Simulation summary

formula & symmetry & theory & remark & result \\
\hline
Ta3Mn3N & I41md & DFT (r2SCAN) & the magnetic order is undecided & highest magnetic moment on any atom 3.09 Bohr magnetons; magnetization 0.32 T; abs(P(EF)) 22 %; magnetic energy difference ΔE = E_other − EFM (lowest-energy other order) -60 meV per magnetic atom \\
CaSiO3-walstromite & - & G0W0 with the Bethe-Salpeter equation (from r2SCAN) & - & calculated optical bandgap at the G0W0/BSE level 7.30 eV; lowest direct exciton energy (G0W0+BSE) 7.30 eV; calculated Eb of the optical-gap exciton 0.69 eV \\